First-principles data

Crystal & Symmetry & System & Method & Remark & Ionisation energy [eV] \\
\hline
TiSnAg2S4(110) slab & Pmn21 & 10.5 Å thick film & HSE06 hybrid DFT & - & 5.98 \\
SnHfS4 & - & phosphorus at the sulfur position (PS) (next to 1 Hf and 2 Sn) in a sheet, x_P = 12.5% & HSE06 hybrid DFT & doubtful & 6.94 \\